First-principles data

sulvanite Cu3NbTe4 (P-43m), (100) surface by r2SCAN+rVV10 -> ionization potential 4.56 eV
(100)-oriented AlTa<sub>4</sub>Te<sub>8</sub> surface (F-43m, no. 216) by r²SCAN -> ionization potential 4.71 eV
(110)-oriented Ta<sub>2</sub>O<sub>5</sub> surface (Pmmn, no. 59) by r²SCAN -> ionization potential 6.80 eV
(013)-oriented CaFeOSe surface (Pnma, no. 62) by r²SCAN -> ionization potential 3.75 eV
(10-4)-oriented Bi<sub>4</sub>(P<sub>2</sub>Se<sub>6</sub>)<sub>3</sub> surface (P2<sub>1</sub>/c, no. 14) by r2SCAN+rVV10 -> ionization potential 5.59 eV
Dy<sub>2</sub>O<sub>2</sub>(CO<sub>3</sub>) (Cmcm, no. 63), (110) slab by r²SCAN (remark: 4f levels left out) -> ionization potential 6.73 eV
Ca3Ti2O7 (Cmc21), (100) surface by r²SCAN -> ionization potential 4.63 eV
(100)-oriented beta-NaFeO2-type MgSiN<sub>2</sub> surface by r2SCAN+rVV10 -> ionization potential 4.94 eV